DFT results

monoclinic ZrO2 (P21/c), Cd on Zr's site, charge -1, spin 1/2, about C1 symmetry, nucleus: Zr with 7 O at 2.10 to 2.17 Å, 2.1 Å from the atom with the most spin / r2SCAN on HSE06 geometries (remark: this charge is never the stable one; the isotropic part is numerically unsure by about 3 MHz; the isotropic part lacks core polarization; in a test radical the isotropic part was over 25% off the all-electron value) / isotropic ⁹¹Zr hyperfine coupling a: 12.0 MHz